- a Si vacancy with added H near the interface of nitrided SiO2 on 4H-SiC(11-20), 2.2 Å into the 4H-SiC from interface 1: r2SCAN (remark: one site in one model; a broken-symmetry spin state; the same calculation in HSE06 missed its lab check) transition level above valence band of 4H-SiC (0/-1) 1.01 eV